Simulation summary

Q: What does HSE06 give for MgSc2Pd3 in P4/mmm (+2.4% uniaxial strain along [110]) (remark: doubtful)?
A: The density of states within about 0.2 eV of the Fermi energy is 0.423 states/eV per atom.

Q: What does EAM (force field) give for TaW2Mo in Pm (remark: without LO-TO splitting)?
A: The highest phonon wavenumber at q = 0 (without LO–TO splitting) is 238 cm^-1.

Task: estimate the PET-OMat-S (machine-learned potential) result for MnFe2ZnN in P4/mmm (+2% (110) biaxial strain).
Answer: volume per atom 11.2 A^3/atom

Q: What does HSE06 give for MgNb2Ni3 in P4/mmm (+0.8% biaxial strain in the (001) plane)?
A: The density of states within about 0.2 eV of the Fermi energy is 0.496 states/eV per atom, the elastic strain energy is 1.491 meV atom⁻¹ and the average in-plane normal stress (+ tensile, − compressive) is 2.119 GPa.

Task: estimate the HSE06 result for L12 Fe3Pt.
Answer: heat of formation -0.28 eV per atom

Task: estimate the PBEsol result for TiSi3O8 in P-4.
Answer: heat of formation -2.88 eV per atom

Q: What does r2SCAN give for Mg3BN3 in P4/mmm (+1.2% shear strain between [110] and [001])?
A: The calculated bandgap energy is 0.64 eV.

Task: estimate the rSCAN result for Sn7Se2Te5 in C2/m (applied [100]–[010] shear of +3%).
Answer: calculated bandgap energy 0.00 eV

Task: estimate the MVS result for ScWN3 in R3c (remark: doubtful).
Answer: direction-averaged hole mass m_h (harmonic mean) 1.405 m₀

Q: What does LDA give for MgIrSb in F-43m?
A: The C44 is 42.01 GPa, the ν_VRH is 0.357, the longitudinal sound speed in the polycrystalline material is 4.359 km s⁻¹, the transverse elastic wave velocity in the polycrystal is 2.054 km s⁻¹ and the Debye temperature (elastic) is 255.4 K.

Q: What does r²SCAN+rVV10 give for Sn2ZrS3Se3 in P3m1 (at 1 GPa)?
A: The calculated E_g^dir is 1.408 eV.

Q: What does HSE06 give for ordered Hg0.75Zn0.25S in P-43m?
A: The calculated bandgap energy is 1.04 eV.